Calculated properties

formula, space group, system, theory, calculated band gap [eV]
SnSi3, P3m1, -1% uniaxial strain along [0001], hybrid DFT (HSE06), 0.53
intermetallic RhIr2Mg3, No. 123, lattice fixed to that of RhNi2Mg3, TPSS, 0.00